Calculated properties

Sc2Co3Ga (R-3m, rhombohedral), Zr substitutional on Sc (Zr_{Sc}), 1-in-8 replacement | GGA-PBEsol | unit-cell parameter a: 4.977 Å | unit cell dimension c: 11.45 Å | mean dopant-site bond length (CN = 16): 2.890 Å | per-atom volume change ΔV/V0: 0.227 %
Pd8AgZn2, film, in (010) orientation,, roughly 10 angstroms thick, using the ordered phase's crystallographic axes, outermost palladium atoms replaced by gold | vdW-DF-cx (remark: doubtful) | density of states N(E) averaged over approximately EF ± 0.2 eV: 0.672 states/eV per atom